Experiment gives In0.5Ga0.5As (alloy) a band gap of 0.8 eV (polycrystal, 100 K, direct, n = 5e16 to 2.5e18 cm-3, photoconductivity). BLYP gives rhombohedral ordered In$_{0.5}$Ga$_{0.5}$As (#166) a calculated E$_{g}$ of 0.00 eV. HSE06 predicts that cubic Mo$_{2}$ZnO$_{4}$ (#227) (-1.5% [110] uniaxial strain) has a calculated E$_{g}$ of 0.00 eV. HSE06 predicts that Cs2Ag2HfSe4 (C222) has a calculated E$_{g}$ of 2.73 eV. r2SCAN gives In6WO12 (R-3) (+0.8% biaxial strain in the (10-10) plane) a calculated E$_{g}$ of 2.58 eV. HSEsol gives trigonal ordered PbSn$_{2}$Se$_{2.5}$Te$_{0.5}$ (#156) a calculated E$_{g}$ of 0.32 eV. HSE06 gives monoclinic CaH$_{4}$O$_{2}$Br$_{2}$ (#12) a calculated E$_{g}$ of 6.17 eV. PBEsol+D3 predicts that orthorhombic ordered In$_{0.25}$Al$_{0.75}$P$_{0.25}$As$_{0.75}$ (#25) has a calculated E$_{g}$ of 1.16 eV. MVS gives trigonal Ge$_{3}$S$_{2}$Te$_{4}$ (#156) (+1% equibiaxial strain in (0001)) a calculated E$_{g}$ of 0.00 eV. In experiments on unstrained MoGe2 (phase not stated), the band gap is 0 eV (metallic, no gap). r2SCAN gives beta-molybdenum digermanide (+1.5% [100] uniaxial strain) a calculated E$_{g}$ of 0.00 eV. LDA gives C6H10Cl4N4Sn (P-1) (at 4 GPa) a calculated E$_{g}$ of 1.31 eV. HSE06 predicts that rhombohedral ordered GeS$_{0.2}$Se$_{0.6}$Te$_{0.2}$ (#160) (R3m chemical order, 29% hetero-pairs) has a calculated E$_{g}$ of 0.53 eV. vdW-DF3-opt1 predicts that HfSe2I2 (P-1) has a calculated E$_{g}$ of 1.24 eV. HSEsol predicts that monoclinic ordered Cs$_{0.5}$Rb$_{0.5}$InBr$_{2}$ (#5) (C2 chemical order, 100% hetero-pairs) has a calculated E$_{g}$ of 2.76 eV. PBEsol gives tetragonal ordered CaHf$_{0.5}$Ti$_{0.5}$O$_{3}$ (#87) (+2.4% [100] uniaxial strain) a calculated E$_{g}$ of 2.83 eV. rev-vdW-DF2 predicts that triclinic CH$_{8}$N$_{4}$O$_{4}$Te (#2) has a calculated E$_{g}$ of 3.01 eV. PBEsol predicts that LuTaO4 (I41/a) (at 20 GPa) has a calculated E$_{g}$ of 3.99 eV. HSE06 predicts that monoclinic Na$_{2}$TlInBr$_{4}$ (#10) (P2/m chemical order, 62% hetero-pairs) has a calculated E$_{g}$ of 1.84 eV. DD-RSH-CAM predicts that tetragonal Rb$_{2}$CaMgSb$_{2}$ (#115) (lattice parameters set to Rb$_{2}$CaMgBi$_{2}$ values) has a calculated E$_{g}$ of 1.75 eV. WC gives trigonal Ta$_{2}$VWN$_{4}$ (#156) (-2.4% equibiaxial strain in (0001)) a calculated E$_{g}$ of 0.00 eV. HSE06 gives La2Au3AlSn4 (P-4m2) a calculated E$_{g}$ of 0.00 eV. rMS-RPBEl predicts that tetragonal Ta$_{6}$ON$_{5}$ (#139) has a calculated E$_{g}$ of 0.00 eV. WC predicts that Sn4SSeTe2 (Cmmm) has a calculated E$_{g}$ of 0.00 eV. OFR2 gives monoclinic C$_{6}$H$_{8}$N$_{2}$O$_{2}$ (#14) a calculated E$_{g}$ of 2.19 eV. When In0.5Al0.5P (alloy, F-43m) is measured, the smallest direct gap is 2.61 eV (film, 6e+17 carriers per cm³, p-type cladding layer in laser structure, photoreflectance). HSE06@PBE gives tetragonal ordered In$_{0.5}$Al$_{0.5}$P (#115) (ε = +3% along [001], all other strain components zero) a calculated E$_{g}$ of 2.21 eV. HSE03 gives monoclinic Ba$_{2}$InSbP (#11) (pressurized to 2 GPa) a calculated E$_{g}$ of 0.00 eV. LDA gives rhombohedral ordered InAs$_{0.875}$Sb$_{0.125}$ (#146) a calculated E$_{g}$ of 0.00 eV. LDA gives tetragonal Pt$_{5}$Co$_{2}$Sn (#139) (lattice parameters set to Ni$_{5}$Co$_{2}$Sn values) a calculated E$_{g}$ of 0.00 eV. rSCAN predicts that TaMoS4 (P-6m2) has a calculated E$_{g}$ of 0.00 eV. LDA predicts that orthorhombic Nb$_{4}$Al (#69) (-1.5% [001] uniaxial strain) has a calculated E$_{g}$ of 0.00 eV. PBEsol+DMFT gives orthorhombic AgCoCl$_{3}$ (#36) a calculated E$_{g}$ of 3.29 eV. HSE06 gives tetragonal Ca$_{3}$Ga$_{2}$O$_{6}$ (#139) a calculated E$_{g}$ of 3.25 eV. LDA predicts that HfV2SnS8 (P2/m) has a calculated E$_{g}$ of 0.00 eV.